DFT results

compound & system & functional & remark & result \\
\hline
rock-salt MgO & F–Ga defect pair (FO–GaMg), charge 0, atom: Ga with 5 O at 2.10 to 2.29 Å and 1 F at 2.55 Å, part of the defect & HSE06 ΔSCF on r²SCAN geometries & such values missed their lab check, which had only other elements & Ga 2p core-level binding energy shift relative to substitutional Ga on the Mg site in charge state +1 -2.02 eV \\
amorphous mixed oxide of indium, gallium and zinc in the atomic proportions 3:2:1 & Ga atom (neighbours O at 1.87, 1.89 and 1.92 Å; H at 1.68 and 1.79 Å; nearest metal Ga at 3.15 Å; 1.59 Å from the defect) at an O vacancy holding two H (charge 0; as two H on metals; the missing O was bonded to 2 In and 2 Ga; nearest metals Ga at 1.6 Å, Ga at 1.9 Å, In at 2.9 Å, In at 3.4 Å and In at 3.5 Å) & r²SCAN ΔSCF & not checked against measurements; a learned potential made the glass; includes a lasting rearrangement of the glass & Ga 2p core-level binding energy shift relative to the Ga average in the defect-free film 0.23 eV \\
bilayer of a-HfO$_2$ on top of a-InGa$_3$Zn$_2$O$_8$ & Ga atom (bonded to 4 O at 1.84 to 1.90 Å; 2.0 Å from the defect's centre; 1.8 Å into the amorphous InGa3Zn2O8 from the interface) at C on O's site with added H (charge +7; 2.9 Å into the amorphous InGa3Zn2O8 from the interface) in a stack & r²SCAN ΔSCF on HSE06 geometries & atoms' shifts narrowly missed their lab check; one small model of the interface; includes a wider rearrangement of the stack; an unsure alignment; atoms move off their sites & Ga 2p core-level shift relative to the same atom in the defect-free structure 1.58 eV \\
amorphous Ga-Zn oxide (Ga:Zn = 5:1) & Ga atom (with a share of the trapped electrons; neighbours O at 1.87, 1.89 and 1.95 Å; nearest metal Ga at 2.43 Å; 1.6 Å from the defect) at an O vacancy holding one H (charge -1; as H on metal; the missing O was bonded to 3 Ga and 1 Zn; nearest metals Ga at 1.6 Å, Ga at 1.7 Å, Ga at 2.3 Å, Zn at 2.6 Å and Ga at 3.4 Å) & LAK ΔSCF on r²SCAN geometries & not checked against measurements; a learned potential made the glass; metals trap two of the electrons; without the cell's charged background, about 0.2 eV higher per unit of positive charge & Ga 2p core-level binding energy shift relative to the Ga average in the defect-free film -0.75 eV \\